DFT results

monoclinic HfO2(-111) hydroxylated to 2.3 OH/nm² at terminal sites and 2.3 OH/nm² at bridging sites, reaction MoCl5 → MoCl4* + Cl*, at a gas pressure of 10 Pa, in a 1.31 nm² simulation cell | transition-state theory on rev-vdW-DF2//r²SCAN+rVV10 (remark: this method missed its lab check on sticking probabilities; a higher saddle may lie on the way; an unconfirmed saddle; from a constrained structure, not a true saddle; includes a rearrangement of the surface; other bonds change too; the product can fall back, so it assumes a further step that takes 1 s; the saddle covers only part of the step; the saddle may be that of another motion) | log10 of the net rate per site in s⁻¹ at 150 °C, for this reaction in the absence of competing ones 3.9 | log10 of the net rate per site in s⁻¹ at 250 °C, for this reaction in the absence of competing ones 3.2 | log10 of the net rate per site in s⁻¹ at 350 °C, for this reaction in the absence of competing ones 2.6 | log10 of the net rate per site in s⁻¹ at 450 °C, for this reaction in the absence of competing ones 2.2